Simulation summary

Calculations on TiPO₄ (space group Pnma) with r2SCAN+U yield a m_h* (∥ b) of 2.9 m0 and a c-axis hole effective mass of 42 m0.
Calculations on Sr2CrTaO6 (space group I4/m) with r2SCAN+U yield a valence-band hole effective mass within the ab plane of 2.1 m0.
Calculations on C₁₂H₃₆Br₂P₄Tc (space group I4̄2m) with r2SCAN+rVV10 yield a valence-band hole effective mass within the ab plane of 11 m0 and a c-axis hole effective mass of 8.2 m0.
Calculations on SmCoH6 (space group R-3m) with r²SCAN yield a valence-band hole effective mass within the ab plane of 4.9 m0 and a c-axis hole effective mass of 5.1 m0.
Calculations on Ag₃Cd₂Cl₈ (space group C2/m) with r2SCAN+rVV10 yield a hole mass along an axis tilted 5° from [101] of 1.9 m0, a m_h* (∥ b) of 2.8 m0 and a m_h* (29° from c) of 22 m0.
Calculations on Pr₂PtO₄ (space group Cmce) with r²SCAN yield a c-axis hole effective mass of 1.1 m0 and a m_h* (∥ b) of 1.1 m0.
Calculations on Ca₃P₄O₁₃ (space group C2/c) with r²SCAN yield a valence-band hole effective mass at an angle of 17° to a of 9.0 m0, a hole effective mass at 17° from the c* axis of 12 m0 and a m_h* (∥ b) of 25 m0.
With r²SCAN, we obtain for SrCrHO₂ (space group P4/mmm) a valence-band hole effective mass within the ab plane of 2.0 m0.
Calculations on K₂Ni₃PdF₁₂ (space group R3̄m) with r2SCAN+U yield a valence-band hole effective mass within the ab plane of 1.9 m0.
Calculations on NaLaFeWO₆ (space group P2₁) with r2SCAN+U yield a m_h* (∥ b) of 2.2 m0.
With r2SCAN+U, we obtain for LaPrCr2O8 (space group I-4m2) a valence-band hole effective mass within the ab plane of 4.6 m0 and a c-axis hole effective mass of 4.7 m0.
Calculations on CsLiBeH₄ (space group P2₁/m) with r²SCAN yield a m_h* (∥ b) of 0.73 m0 and a hole eff. mass (a direction) of 4.2 m0.
Calculations on C₃₀H₃₆Br₂N₂O₄ (space group P1̄) with r2SCAN+rVV10 yield a valence-band hole effective mass at an angle of 3° to a of 1.4 m0 and a hole effective mass at 2° from the b axis of 11 m0.
With r²SCAN, we obtain for GdTa3O9 (space group C2/m) a hole mass along an axis tilted 3° from [101] of 0.75 m0, a m_h* (∥ b) of 4.5 m0 and a m_h* (27° from c) of 6.2 m0.
With r²SCAN, we obtain for CaPuO₂I (space group P2₁/m) a m_h* (∥ b) of 22 m0.
Calculations on Rb4PuO5 (space group I4) with r²SCAN yield a c-axis hole effective mass of 9.7 m0.
With r2SCAN+rVV10, we obtain for CsCoScSe3 (space group Cmcm) a c-axis hole effective mass of 0.40 m0 and a hole eff. mass (a direction) of 0.76 m0.
With r2SCAN+rVV10, we obtain for Ag₃Hg₂In₃Te₈ (space group P4̄) a valence-band hole effective mass within the ab plane of 0.49 m0 and a c-axis hole effective mass of 0.43 m0.
Calculations on C₁₃H₉CdNO₄ (space group C2/c) with r2SCAN+rVV10 yield a m_h* (7° from c) of 9.9 m0, a m_h* (∥ b) of 18 m0 and a hole effective mass at 7° from the normal to the bc plane of 26 m0.
With r2SCAN+rVV10, we obtain for C₈H₈N₈S₂Zn (space group P1̄) a hole mass along an axis tilted 11° from [101] of 13 m0, a hole mass along an axis tilted 15° from [111̄] of 17 m0 and a hole mass along an axis tilted 23° from [11̄1̄] of 48 m0.
Calculations on RbK₂CdF₅ (space group Immm) with r²SCAN yield a hole eff. mass (a direction) of 0.66 m0 and a m_h* (∥ b) of 19 m0.
Calculations on CrSbSe₃ (space group P2₁/m) with r2SCAN+rVV10 yield a hole mass along an axis tilted 16° from [101] of 0.32 m0, a hole mass along an axis tilted 3° from [101̄] of 0.70 m0 and a m_h* (∥ b) of 0.88 m0.
Calculations on Cs₃GaO₃ (space group C2/m) with r²SCAN yield a hole mass along an axis tilted 11° from [101] of 10 m0, a hole mass along an axis tilted 8° from [101̄] of 14 m0 and a m_h* (∥ b) of 17 m0.
Calculations on Sr₂LaTaO₆ (space group C2/m) with r²SCAN yield a hole effective mass at 4° from the normal to the bc plane of 2.3 m0, a m_h* (4° from c) of 3.8 m0 and a m_h* (∥ b) of 6.7 m0.